Computed values

rev-vdW-DF2 predicts that Ni(PF₃)₂ adsorbed on Ni-terminated δ-Ni₂Si(100) (axes b < a < c) (remark: some starts fell apart, so it may be short-lived) has a shortest bond from adsorbate Ni to surface Si of 2.13 Å, a shortest bond from adsorbate Ni to surface Ni of 2.46 Å, a shortest bond from adsorbate P to surface Ni of 2.06 Å, a longest Ni-P bond length within the adsorbate of 2.79 Å and a longest F-P bond length within the adsorbate of 1.60 Å.

rev-vdW-DF2 predicts that the Ni(PF₃)₃ adsorbate on the Ni/Si-terminated NiSi(111) slab with a pre-existing Si adlayer of 13.0 atoms nm⁻² (periodic surface cell of 1.54 square nanometres) (remark: the search may have missed a lower arrangement of the layer) has a shortest bond from adsorbate Ni to surface Si of 2.41 Å, a longest Ni-P bond length within the adsorbate of 2.12 Å and a F-P bond length within the adsorbate of 1.58 Å.

r2SCAN+rVV10 predicts that NiCp2 adsorbed on bare Si(100), with buckled dimers (p(2×2)) (molecularly adsorbed at 0.85 per nm²) (remark: partly dissociated, with a bond stretched by over 18%) has a shortest bond from adsorbate Ni to surface Si of 2.27 Å, a shortest bond from adsorbate C to surface Si of 1.94 Å, a largest change in Ni-C bond length on adsorption of 1.295 Å, a largest change in C-C bond length on adsorption of 0.092 Å and a largest change in C-H bond length on adsorption of 0.015 Å.

rev-vdW-DF2 gives Ni(dmap) adsorbed on Si-terminated NiSi2(111) (dmap: 1-dimethylamino-2-propoxide) a shortest bond from adsorbate Ni to surface Si of 2.24 Å, a shortest bond from adsorbate Ni to surface Ni of 2.60 Å, a shortest bond from adsorbate O to surface Si of 1.67 Å, a C-C bond length within the adsorbate of 1.53 Å, a C-O bond length within the adsorbate of 1.43 Å and a Ni-N bond length within the adsorbate of 2.08 Å.